r2SCAN-D4//ωB97X-D3(BJ) predicts that the gas-phase protolysis TiH(CH3)Cp2 + H2 → TiH2Cp2 + CH4 (remark: the same calculation in ωB97M-V missed its lab check on activation energies; part of the path wasn't followed, so the barrier may be higher) has a ΔH‡ (298 K, singlet path, vs. separated reactants) of 23.3 kJ mol⁻¹. ωB97M-V//ωB97X-D3(BJ) gives the gas-phase oxidative addition Mo(EtCp)2 + SiH4 → MoH(EtCp)2(SiH3) (remark: this method missed its lab check on activation energies; spin-contaminated) a ΔH‡ (298 K, singlet path, vs. separated reactants) of 38.5 kJ mol⁻¹. PW6B95-D3(BJ)//ωB97X-D3(BJ) predicts that the gas-phase oxidative addition of GeH₄ to PtCl₂(CO)₂ to form PtH(GeH₃)Cl₂(CO)₂ (remark: the same calculation in ωB97M-V missed its lab check on activation energies) has a ΔH‡ (298 K, singlet path, vs. separated reactants) of 87.6 kJ mol⁻¹. PW6B95-D3(BJ)//ωB97X-D3(BJ) gives Al(N(CH₃)₂)3 + Si₂H₆ → Al(N(CH₃)₂)2(SiH₃) + SiH₃N(CH₃)₂ (silylation, gas phase) (remark: not checked against measurements) a ΔH‡ (298 K, singlet path, vs. separated reactants) of 39.9 kJ mol⁻¹. CCSD(T)//ωB97X-D3(BJ) gives the gas-phase reaction Si(CH₃)₄ + N₂H₄ → Si(CH₃)₃(NHNH₂) + CH₄ (remark: the same calculation in ωB97M-V missed its lab check on activation energies) a ΔH‡ (298 K, singlet path, vs. separated reactants) of 210.5 kJ mol⁻¹. ωB97M-V//ωB97X-D3(BJ) predicts that the gas-phase reaction AlH(CH₃)I + HI → AlHI₂ + CH₄ (remark: this method missed its lab check on activation energies) has a ΔH‡ (298 K, singlet path, vs. separated reactants) of 20.3 kJ mol⁻¹. PW6B95-D3(BJ)//ωB97X-D3(BJ) gives the gas-phase ligand exchange Ti(CH3)Cl3 + SiH2I2 → TiCl3I + SiH2ICH3 (remark: not checked against measurements) a ΔH‡ (298 K, singlet path, vs. separated reactants) of 82.5 kJ mol⁻¹. r2SCAN-D4//ωB97X-D3(BJ) predicts that the gas-phase ligand exchange Co(tmeda)Cl2 + SiH(CH3)3 → CoH(tmeda)Cl + SiCl(CH3)3 (tmeda: tetramethylethylenediamine) (remark: not checked against measurements) has an activation enthalpy ΔH‡ at 298 K (quartet pathway, relative to isolated reactants) of 92.6 kJ mol⁻¹. PW6B95-D3(BJ)//ωB97X-D3(BJ) predicts that the gas-phase silylation Co(CH2CHCH2)(CO)3 + Si2Cl6 → Co(SiCl3)(CO)3 + SiCl3CH2CHCH2 (remark: not checked against measurements; part of the path wasn't followed, so the barrier may be higher) has a ΔH‡ (298 K, singlet path, vs. separated reactants) of 136.8 kJ mol⁻¹. r2SCAN-D4//ωB97X-D3(BJ) predicts that the gas-phase reaction SiCl(CH₃)₃ + HI → SiClI(CH₃)₂ + CH₄ (remark: the same calculation in ωB97M-V missed its lab check on activation energies) has a ΔH‡ (298 K, singlet path, vs. separated reactants) of 131.2 kJ mol⁻¹. r2SCAN-D4//ωB97X-D3(BJ) predicts that the gas-phase abstraction Hf(N(CH3)2)3Cp + H → Hf(CH3NCH2)(N(CH3)2)2Cp + H2 (remark: the same calculation in ωB97M-V missed its lab check on activation energies) has an enthalpic barrier at 298 K from infinitely separated reactants along the doublet reaction path of -24.5 kJ mol⁻¹. PBE0-D3(BJ)//ωB97X-D3(BJ) gives the gas-phase protolysis of Rh(hfac)(CO)₂ by HCOOH to Rh(HCOO)(CO)₂ + H(hfac) (Hhfac: hexafluoroacetylacetone (enol), hfac: hexafluoroacetylacetonate) (remark: the same calculation in ωB97M-V missed its lab check on activation energies; the saddle lies below the separated products; part of the path wasn't followed, so the barrier may be higher) a ΔH‡ (298 K, singlet path, vs. separated reactants) of 14.0 kJ mol⁻¹.